1. Ba4SbBiO (I4mm), (100) surface, 13.0 Å film: MS1 vacuum work function 2.56 eV
2. La6AgGa (I4/mmm), (100) surface, 10.6 Å film: DFT-PBEsol vacuum work function 2.96 eV